First-principles data

rev-vdW-DF2 predicts that BiSeCl (Pnma) has a heat of formation of -0.73 eV/atom.
hybrid DFT (HSE06) predicts that NiS6F2 (P-1) (remark: doubtful: it includes the strain energy of another functional's geometry) has a heat of formation of -0.54 eV/atom.
SevenNet-0 (machine-learned potential) predicts that ScTaO4 (I41/a) has a heat of formation of -3.16 eV/atom.
DFT (PBEsol) predicts that Ti2Co3IrPt2 (C2/m) has a heat of formation of -0.55 eV/atom.